Computed values

At the DFT (PBEsol) level, the Σ11 (332)[1-10] symmetric tilt grain boundary in L12 Al3Sc (remark: not checked against measurements; a lower structure may exist; may depend on the cell's size) shows a grain boundary energy of 0.887 J/m².
According to transition-state theory with Eckart tunneling on r2SCAN-D4//ωB97X-D3(BJ), the gas-phase reaction Ir(Me-amd)(CO) + NH3 → IrH(Me-amd)(NH2)(CO) (Me-amd: N,N'-dimethylacetamidinate) (remark: the same calculation in ωB97M-V missed its lab check on rates; overstated, as the saddle lies below the reactants; may be far slower at low pressure) has a decadic logarithm of the reaction rate constant in cm³ per molecule per second at 100 °C in the high-pressure limit of -9.3, a decadic logarithm of the reaction rate constant in cm³ per molecule per second at 200 °C in the high-pressure limit of -9.2, a decadic logarithm of the reaction rate constant in cm³ per molecule per second at 300 °C in the high-pressure limit of -9.2 and a decadic logarithm of the reaction rate constant in cm³ per molecule per second at 400 °C in the high-pressure limit of -9.3.
At the HSE06-D3(BJ)//r2SCAN+rVV10 level, the reaction Zr(CO)* + 4 F* → Zr vacancy + ZrF4(CO)(g) at a top Zr atom (originally bonded to 6 F) on ZrF4(100) in the β phase (1.54 nm² cell) (remark: not checked against measurements) shows an E_des of the etch product of 3.22 eV.
According to r2SCAN + a Boltzmann size-effect model, Ni3Sb (#59) ((100) top surface, current in that plane and perpendicular to [001], single crystal with fully diffuse surfaces, with the a axis shorter than b) (remark: not checked against measurements; its bulk resistivity comes from a calculation that missed its lab check) has a resistivity of a 5 nm wide square wire at 295 K of 42.0 uOhm cm, a resistivity of a 10 nm wide square wire at 295 K of 28.3 uOhm cm and a resistivity of a 20 nm wide square wire at 295 K of 21.4 uOhm cm.
At the PBEsol on r2SCAN geometries level, vacancy-mediated titanium self-diffusion in titanium nitride (#225) (self-diffusion, rich limits set by the pure elements or spontaneous vacancies, ignoring other compounds) (remark: the same calculation in r2SCAN missed its lab check; diffusion in real samples may be far faster) shows an activation energy for diffusion including vacancy formation in the titanium-rich limit of 6.54 eV and an activation energy for diffusion including vacancy formation in the nitrogen-rich limit of 4.00 eV.
According to HSE06+D3(BJ)//r2SCAN+rVV10, a 2-atom nickel nucleus on the clean monoclinic HfO2(-111) surface (lowest form found, unreacted with the surface) (remark: the same calculation in r2SCAN+rVV10 missed its lab check; the program warned about an electronic state) has a per-atom atomisation energy of the adsorbed cluster into gas-phase atoms, leaving the clean slab of 2.42 eV.
According to scalar-relativistic r2SCAN, the Ag + Hg system (two neutral atoms in free space) (lowest electronic state found, positive if the Hg end is positive) has a dipole moment at a separation of 2.6 Å of 0.51 D.
At the DFT (r2SCAN) level, the I1 stacking fault on (0001) in zirconium (#194) (under 3% compressive strain along the plane's normal, counting the work against that constant stress) (remark: not checked against measurements) shows a fault energy per unit area of 191 mJ/m².
According to PBEsol on r2SCAN geometries, slip by 1/3[2-1-10] on (0001) in silicon carbide (#186) (4H polytype, in the shuffle set, under 3% tensile strain along the plane's normal, counting the work against that constant stress) (remark: not checked against measurements) has an unstable stacking fault energy γ_usf with relaxation only normal to the slip plane of 3696 mJ/m².
According to rev-vdW-DF2, HfI4(ads) on clean Ir(111) (coverage 0.98 per nm², intact) (remark: the same calculation in r2SCAN+rVV10 missed its lab check; partly dissociated, with a bond stretched by over 18%; at best metastable, as a reacted form is lower in r2SCAN+rVV10) has an E_ad (negative values indicate attraction to the surface) of -3.70 eV.
At the r2SCAN+rVV10 with HSE06 band edges level, copper at the cadmium position in zinc-blende cadmium telluride (#216) (in the growth that favours it most, with chemical potentials relative to the elements of -0.14 eV for Cu and -1.03 eV for Cd) (remark: not checked against measurements) shows a formation energy (charge 0, Fermi level at VBM) of 0.65 eV, a formation energy (charge -1, Fermi level at VBM) of 1.16 eV and a defect formation energy at mid-gap of 0.38 eV.
According to r2SCAN+rVV10, a C atom (in C8H20N2Si; bonded to N and 3 C; C-N 1.48 Å, C-C 1.53 Å) of reacted SiH2(NHtBu)2 (split into C8H21N2Si (on Ru) and H (on Ru)) on bare Ru(0001) (coverage 0.63 per nm²) (remark: other products may be lower) has a z coordinate relative to the highest non-hydrogen atom of the slab without adsorbate of 4.3 Å.